DFT results

Formula; System; Functional; Remark; Stable charge state at the a-InGaZnO₄ VBM [e]; Stable charge state with the Fermi level at the conduction band minimum of a-InGaZnO₄ [e]
W on Ga's site with added F near the interface of amorphous SiO₂ on amorphous InGaZnO₄ (model 2); 2.5 Å into the amorphous InGaZnO4 from interface 1; hybrid DFT (HSE06); "one site in one model; shallow levels aren't counted; includes a wider rearrangement of the stack"; 2; 1
extra O atom at an interstitial site near the amorphous Al₂O₃/amorphous InGaZnO₄ interface; 5.3 Å into the amorphous InGaZnO4 from interface 2, bonded to 1 Ga + 1 O + 1 Zn at charge +2, bonded to 1 Ga + 2 In at charge -2; DFT (r2SCAN); "one site in one model; shallow levels aren't counted; its depth differs with its charge"; 1; -2